Computed values

r²SCAN+rVV10 predicts that Li2BrO2(ClO2) (Cm) has a volume of 16 Å³ per atom.
HSE predicts that O₄PbW (P2/c) has a theoretical band gap of 3.3 eV. When O4PbW (scheelite, I41/a) is measured, the band gap is 3.9 eV.
r²SCAN with independent particles and G0W0's gap predicts that ordered SnTe₀.₅Se₀.₅ (P2₁/m) (gap: G0W0, wavelength: 1064, thickness: 500) has an electronic permittivity by independent particles of 25.92.
r²SCAN+rVV10 gives RbTaO2Cl2 (P4/mmm) (gap: HSE06, wavelength: 589, thickness: 500) a theoretical Kane energy of the transition across the least direct gap of 0.00 eV.